Computed values

According to PBEsol, CdZnS2 (P3m1, trigonal) (+1% isotropic strain within the (0001) plane) has a V/N of 22.2 A^3/atom.
At the r2SCAN level, Ag2HgSiS3Te (Cm, monoclinic) shows an electron effective mass m* of 0.17 m_0.